First-principles data

Q: What does HSE06 give for PbHf7O15 (space group P21)?
A: The calculated band gap E_g is 3.8 eV.

Task: estimate the HSE06+D3 result for Cd3HgCl4F4 (space group P-3m1, #164).
Answer: calculated band gap E_g 3.6 eV

Q: What does r2SCAN+U give for Ca8Ni15O20(PO6)(O2)7 (space group Pm)?
A: The calculated band gap E_g is 0.0 eV.

Q: What does r²SCAN give for Zr3AcBa2AsO8 (space group P4mm, #99)?
A: The calculated band gap E_g is 1.1 eV.

Task: estimate the HSE06 result for Nb6Sr10O25 (space group P-6, #174).
Answer: calculated band gap E_g 3.5 eV

Q: What does r2SCAN+rVV10 give for Ir8Sr3NaKSi8 (space group P4/nmm, #129)?
A: The calculated band gap E_g is 0.0 eV.

Task: estimate the G0W0 with spin-orbit coupling result for Sn15Ti8TeO48 (space group Cmm2, #35).
Answer: calculated band gap E_g 2.9 eV

Q: What does HSE06 with spin-orbit coupling give for stannite CdCu2SiTe4?
A: The calculated band gap E_g is 1.1 eV.

Task: estimate the GW (G0W0 from r2SCAN) result for SnAlCaN3 (space group Pmc21, #26) (start: r²SCAN).
Answer: calculated band gap E_g 3.0 eV

Q: What does HSE06 with spin-orbit coupling give for AuVO3 (space group Pbcm)?
A: The calculated band gap E_g is 0.9 eV.

Q: What does HSE06 give for Li4Ca3Si2N6 (space group C2/m)?
A: The calculated band gap E_g is 3.8 eV.

Q: What does HSE06 give for Ag3NaGe2O6 (space group P63/mcm, #193)?
A: The calculated band gap E_g is 1.8 eV.

In experiments on InLiSe2 (Pna21), the band gap is 2.83 eV (298 K).
Q: What does DD-r2SCANH with spin-orbit coupling give for InLiSe2 (space group Pna21, #33)?
A: The calculated band gap E_g is 3.1 eV.

Q: What does r²SCAN give for Ti2VPbSnC2 (space group P3m1)?
A: The calculated band gap E_g is 0.0 eV.

In the lab, LuLaO3 (perovskite, Pnma) shows an optical gap of 5.6 eV.
Q: What does HSE06 give for LuLaO3 (space group R-3, #148)?
A: The calculated band gap E_g is 4.9 eV.

Task: estimate the r²SCAN result for Ta2Ru2LaBa3O12 (space group P-4m2, #115).
Answer: calculated band gap E_g 0.0 eV

Q: What does r2SCAN+rVV10 give for Cd11Hg5P32 (space group P1, #1)?
A: The calculated band gap E_g is 1.6 eV.

Q: What does HSE06 give for Cr2Li2O7 (space group P-1, #2)?
A: The calculated band gap E_g is 3.7 eV.

Q: What does HSE06 give for AlScBa2O5 (space group P63/mmc, #194)?
A: The calculated band gap E_g is 3.7 eV.

Task: estimate the HSE06 result for Ag2TeO3 (space group P21/c).
Answer: calculated band gap E_g 3.1 eV

Experimentally, Bi2S3 (Pnma) has a band gap of 1.28 eV.
Q: What does HSE06 with spin-orbit coupling give for Bi2S3 (space group R-3m)?
A: The calculated band gap E_g is 0.6 eV.

Q: What does HSE06 give for SnScNaN2 (space group P63mc, #186)?
A: The calculated band gap E_g is 1.8 eV.

Q: What does HSE06 give for ZnFr2O2 (space group I4/mmm, #139)?
A: The calculated band gap E_g is 2.9 eV.

Task: estimate the HSE06 result for Tc2Ti15Ca13Ba2O48 (space group P1, #1).
Answer: calculated band gap E_g 2.1 eV